formula, symmetry, case, functional, remark, result
Li at an Ta site in a-Ni50Ta50, -, averaged over sites, DFT (r2SCAN), a learned potential made the glass, "Bader effective charge of Li, positive for electron loss 0.82 e; volume of the Bader basin of Li 2.9 Å^3; Li magnetic moment 0 μB; distance from Li to its nearest neighbor 2.39 Å"
Ti2CN, #141, "Li_Ti, alloy with ordered site occupancies", DFT (r2SCAN), -, QTAIM atomic charge q(Li) 0.88 e; local magnetic moment on Li 0 μB; defect relaxation volume -0.9 Å^3; shortest Li-C interatomic distance 2.18 Å; shortest Li-N interatomic distance 2.19 Å